Computed values

A Mo<sub>i</sub> center in ordered Ge<sub>0.25</sub>Si<sub>0.75</sub> (P-4m2, #115) (an ordered alloy) was studied in DFT (r2SCAN), where its nearest-neighbour distance d<sub>NN</sub> of Mo (neighbour: Si), charge 0 equals 2.43 Å.

A Mo<sub>C</sub> center in 3C-silicon carbide (F-43m, #216) was studied in DFT (r2SCAN), where its nearest-neighbour distance d<sub>NN</sub> of Mo (neighbour: Si), charge +2 equals 2.26 Å, its Δr(Mo) from the lattice site, q = +2 equals 0.94 Å, its nearest-neighbour distance d<sub>NN</sub> of Mo (neighbour: Si), charge +1 equals 2.23 Å, its Δr(Mo) from the lattice site, q = +1 equals 0.98 Å, its nearest-neighbour distance d<sub>NN</sub> of Mo (neighbour: Si), charge 0 equals 2.22 Å and its Δr(Mo) from the lattice site, q = 0 equals 1.03 Å.